r2SCAN gives an O atom (bonded to 3 Ga; 3.37 Å from the defect) at an O vacancy holding one H (charge +1; as H on metal; the missing O was bonded to 2 Ga and 1 Zn; nearest metals Ga at 1.8 Å, Ga at 1.9 Å, Zn at 2.6 Å, Zn at 2.9 Å and Ga at 3.3 Å) in Ga-Zn-O in the amorphous phase (Ga:Zn at. ratio 1:1) (remark: not checked against measurements; a learned potential made the glass; without the cell's charged background, about 0.2 eV higher per unit of positive charge; with the core hole its sign may differ) an initial-state O 1s binding energy relative to the average for oxygen in the defect-free film of 0.46 eV and a defect-induced initial-state shift in the O 1s binding energy of the same atom of 0.18 eV.